Calculated properties

Nb2Sn3S6Se4 (Cm) / MACE-MPA-0+D3(BJ) (machine-learned potential) (remark: without LO-TO splitting) / highest phonon wavenumber at q = 0 (without LO–TO splitting): 309 1/cm
YNi2CuGa4 (R-3m, #166), (10-10) slab, 5.8 Å film / DFT (PBEsol) / N(E) within ~0.2 eV of E_F: 0.460 states/eV per atom